Calculated properties

Q: What does ωB97M-V//ωB97X-D3(BJ) give for gaseous W(CO)3(NH3) (name: amminetricarbonyltungsten)?
A: The change in the cation's energy on relaxing from the neutral's geometry is -0.26 eV and the change in the anion's energy on relaxing from the neutral's geometry is -0.17 eV.

Q: What does ωB97M-V//ωB97X-D3(BJ) give for gaseous CF2I (name: difluoroiodomethyl radical)?
A: The change in the cation's energy on relaxing from the neutral's geometry is -1.18 eV and the change in the anion's energy on relaxing from the neutral's geometry is -1.54 eV.

Q: What does ωB97M-V//ωB97X-D3(BJ) give for gaseous MeCH=NH (name: ethanimine)?
A: The change in the cation's energy on relaxing from the neutral's geometry is -0.73 eV.

Q: What does ωB97M-V//ωB97X-D3(BJ) give for gaseous GeCl4 (name: germanium tetrachloride)?
A: The change in the cation's energy on relaxing from the neutral's geometry is -0.74 eV and the change in the anion's energy on relaxing from the neutral's geometry is -1.25 eV.

Q: What does ωB97M-V//ωB97X-D3(BJ) give for gaseous SbOF (name: fluorooxoantimony)?
A: The change in the cation's energy on relaxing from the neutral's geometry is -0.39 eV and the change in the anion's energy on relaxing from the neutral's geometry is -0.16 eV.

Task: estimate the ωB97M-V//ωB97X-D3(BJ) result for gaseous TaF5(NH3) (name: amminepentafluorotantalum).
Answer: change in the cation's energy on relaxing from the neutral's geometry (the cation is in loosely held pieces) -2.62 eV

Task: estimate the ωB97M-V//ωB97X-D3(BJ) result for gaseous CF2ClBr (name: bromochlorodifluoromethane).
Answer: change in the cation's energy on relaxing from the neutral's geometry -0.40 eV

Task: estimate the ωB97M-V//ωB97X-D3(BJ) result for gaseous CH2FBr (name: bromofluoromethane).
Answer: change in the cation's energy on relaxing from the neutral's geometry -0.09 eV